{"compound": "La₃Zn₂Ge₄", "space_group": "#12", "method": "DFT (r2SCAN)", "average atomic basin volume of lanthanum from Bader analysis [Å3]": 23.3, "average atomic basin volume of zinc from Bader analysis [Å3]": 16.7, "average atomic basin volume of germanium from Bader analysis [Å3]": 25.6}
{"compound": "KBrF4", "space_group": "I4/mcm", "method": "DFT (r2SCAN)", "average atomic basin volume of potassium from Bader analysis [Å3]": 19.1, "average atomic basin volume of bromine from Bader analysis [Å3]": 17.8, "average atomic basin volume of fluorine from Bader analysis [Å3]": 16.2}
{"compound": "Y₆NbO₁₂", "space_group": "#148", "method": "DFT (r2SCAN)", "average atomic basin volume of yttrium from Bader analysis [Å3]": 12.4, "average atomic basin volume of niobium from Bader analysis [Å3]": 9.1, "average atomic basin volume of oxygen from Bader analysis [Å3]": 14.5}
{"compound": "GeOSe", "space_group": "#14", "method": "r2SCAN+rVV10", "average atomic basin volume of germanium from Bader analysis [Å3]": 11.7, "average atomic basin volume of oxygen from Bader analysis [Å3]": 17.3, "average atomic basin volume of selenium from Bader analysis [Å3]": 36.2}
{"compound": "Ba2SrTeO6", "space_group": "R-3", "method": "DFT (r2SCAN)", "average atomic basin volume of barium from Bader analysis [Å3]": 24.0, "average atomic basin volume of strontium from Bader analysis [Å3]": 15.2, "average atomic basin volume of tellurium from Bader analysis [Å3]": 8.3, "average atomic basin volume of oxygen from Bader analysis [Å3]": 14.6}
{"compound": "In₄Cl₃F", "space_group": "#31", "method": "r2SCAN+rVV10", "average atomic basin volume of indium from Bader analysis [Å3]": 27.3, "average atomic basin volume of chlorine from Bader analysis [Å3]": 29.8, "average atomic basin volume of fluorine from Bader analysis [Å3]": 14.2}
{"compound": "Sr₂InIO₆", "space_group": "#12", "method": "DFT (r2SCAN)", "average atomic basin volume of strontium from Bader analysis [Å3]": 16.8, "average atomic basin volume of indium from Bader analysis [Å3]": 11.5, "average atomic basin volume of iodine from Bader analysis [Å3]": 12.5, "average atomic basin volume of oxygen from Bader analysis [Å3]": 14.2}
{"compound": "NaPb2GaBr6", "space_group": "R3", "method": "r2SCAN+rVV10", "average atomic basin volume of sodium from Bader analysis [Å3]": 9.7, "average atomic basin volume of lead from Bader analysis [Å3]": 25.6, "average atomic basin volume of gallium from Bader analysis [Å3]": 24.2, "average atomic basin volume of bromine from Bader analysis [Å3]": 41.2}
{"compound": "CaTiIr", "space_group": "#129", "method": "DFT (r2SCAN)", "average atomic basin volume of calcium from Bader analysis [Å3]": 15.8, "average atomic basin volume of titanium from Bader analysis [Å3]": 11.0, "average atomic basin volume of iridium from Bader analysis [Å3]": 39.6}
{"compound": "Ni2GaSeS2", "space_group": "P1", "method": "DFT (r2SCAN)", "average atomic basin volume of nickel from Bader analysis [Å3]": 13.3, "average atomic basin volume of gallium from Bader analysis [Å3]": 13.3, "average atomic basin volume of selenium from Bader analysis [Å3]": 26.7, "average atomic basin volume of sulfur from Bader analysis [Å3]": 22.8}
{"compound": "K2Ca2AsP", "space_group": "P4mm", "method": "r2SCAN+rVV10", "average atomic basin volume of potassium from Bader analysis [Å3]": 25.8, "average atomic basin volume of calcium from Bader analysis [Å3]": 15.6, "average atomic basin volume of arsenic from Bader analysis [Å3]": 55.1, "average atomic basin volume of phosphorus from Bader analysis [Å3]": 52.8}
{"compound": "CsLu(SeO₄)₂", "space_group": "#147", "method": "DFT (r2SCAN)", "average atomic basin volume of cesium from Bader analysis [Å3]": 37.4, "average atomic basin volume of lutetium from Bader analysis [Å3]": 12.0, "average atomic basin volume of selenium from Bader analysis [Å3]": 8.5, "average atomic basin volume of oxygen from Bader analysis [Å3]": 18.2}